Calculated properties

- Ti$_{2}$GeO$_{6}$ (space group C2): MACE-MPA-0 (machine-learned potential) lowest optical phonon at the zone centre (negative if imaginary) 74.48 cm⁻¹
- Pt$_{2}$ThSi$_{2}$ (space group P4/nmm), -3% biaxial strain in the (001) plane: CHGNet 0.3.0 (machine-learned potential) lowest optical phonon at the zone centre (negative if imaginary) 34.63 cm⁻¹